First-principles data

bare W(110) versus amorphous Si3N4 with 4.3 NH2 and 4.3 NH per nm², initial uptake of MoCl5 after the inhibitor butyl(dimethylamino)dimethylsilane (100 Pa; a full layer wherever it stays), precursor at 10 Pa | transition-state theory on optB88-vdW//r²SCAN+rVV10 (no better than guessing on published processes) (remark: r2SCAN+rVV10 missed its lab check on sticking probabilities; first steps on ideal surfaces, not a film's selectivity; one patch of a glass that a learned potential made; the slab has a lower form; this approach missed its lab check on selectivity; uptake on Si3N4 may be too high; uptake on W(110) is rough) | base-10 logarithm of the uptake rate on W(110) relative to Si3N4 at 250 °C 0.0 | base-10 logarithm of the uptake rate on W(110) relative to Si3N4 at 400 °C 0.0 | base-10 logarithm of the uptake rate on W(110) relative to Si3N4 at 550 °C 0.4